First-principles data

formula, symmetry, system, functional, remark, result
Ag2Ga2SeS3, C2, electron transport, r2SCAN+SOC, -, thermoelectric power at 600 K and a carrier density of 1e+18 cm⁻³ -355 μV/K; thermoelectric power at 600 K and a carrier density of 1e+19 cm⁻³ -172 μV/K; thermoelectric power at 600 K and a carrier density of 1e+20 cm⁻³ -55 μV/K
C16H8Cl2Cu2N4O2, P-1, hole carriers, r2SCAN+SOC, "The undoped crystal's own electrons and holes change the coefficient by 10 μV/K or more up to 10¹⁹ per cm³ at 300 K, up to 10²⁰ at 600 K and up to 10²¹ at 900 K, and the second set's often at heavier doping and lower temperature too. Those values hang on the gap, and on giving electrons and holes the same relaxation time. r2SCAN usually makes a gap too narrow. HSE06 gives these bands a gap of 0.80 eV; The holes are so heavy that they may hop rather than move in bands, which the calculation assumes", thermoelectric power at 600 K and a carrier density of 1e+18 cm⁻³ 96 μV/K; thermoelectric power at 600 K and a carrier density of 1e+19 cm⁻³ 107 μV/K; thermoelectric power at 600 K and a carrier density of 1e+20 cm⁻³ 195 μV/K; thermoelectric power at 600 K and a carrier density of 1e+21 cm⁻³ 180 μV/K
LiSr3SbO6, R-3c, hole carriers, r2SCAN+SOC, -, thermoelectric power at 600 K and a carrier density of 1e+18 cm⁻³ 784 μV/K; thermoelectric power at 600 K and a carrier density of 1e+19 cm⁻³ 586 μV/K; thermoelectric power at 600 K and a carrier density of 1e+20 cm⁻³ 388 μV/K; thermoelectric power at 600 K and a carrier density of 1e+21 cm⁻³ 196 μV/K
CdP2, I4122, hole carriers, r2SCAN+SOC, "The undoped crystal's own electrons and holes change the coefficient by 10 μV/K or more up to 10¹⁸ per cm³ at 900 K, and the second set's often at heavier doping and lower temperature too. Those values hang on the gap, and on giving electrons and holes the same relaxation time. r2SCAN usually makes a gap too narrow. HSE06 gives these bands a gap of 1.36 eV", thermoelectric power at 600 K and a carrier density of 1e+18 cm⁻³ 584 μV/K; thermoelectric power at 600 K and a carrier density of 1e+19 cm⁻³ 387 μV/K; thermoelectric power at 600 K and a carrier density of 1e+20 cm⁻³ 198 μV/K; thermoelectric power at 600 K and a carrier density of 1e+21 cm⁻³ 59 μV/K